PBE0@PBE predicts that the (001) surface of AlTaO4 (space group C2/m) (12.4 Å film) has an electron affinity of 2.01 eV.
PBEsol gives a (111) slab of diamond (C) (H-passivated thin film, t = 8.2 Å) an electron affinity of 0.82 eV.
HSE06 predicts that the (11-20) surface of CdZnS2 (space group R3m) (7.9 Å film) has an electron affinity of 3.55 eV.
r2SCAN gives the (10-10) surface of wurtzite AlN (space group P63mc) (10.8 Å film) an electron affinity of 2.62 eV. Measurements on AlN (P63mc) find an electron affinity of 1.9 eV.
PBE gives trigonal GaAlP2(11-20) surface (space group P3m1, trigonal) (slab thickness = 11.7 Å) an electron affinity of 4.05 eV.
r2SCAN gives trigonal In2AsSb(11-20) surface (space group P3m1, trigonal) (slab thickness = 8.9 Å) an electron affinity of 3.90 eV.
rSCAN predicts that orthorhombic InCl(001) surface (space group Cmcm, orthorhombic) (slab thickness = 13.4 Å) has an electron affinity of 3.26 eV.
r2SCAN predicts that a two-dimensional structure of As2Te3 has an electron affinity of 3.58 eV.